## Se₃W in P4/ncc, No. 130, -0.5% biaxial strain in the (001) plane
GFN1-xTB (tight binding) results
remark: doubtful: it relaxed to a cell whose proportions differ from the given one's by over 8%
computed direct band gap: 0.441 eV